Computed values

1. SnCo2La2 in Cmmm: r2SCAN maximum sphere-projected spin moment 1.64 μB
2. Ni2HfLa in P4/mmm: r2SCAN Ni 3d electron count per atom (filled states) 8.8, band center ε_3d − EF of occupied Ni states -2.00 eV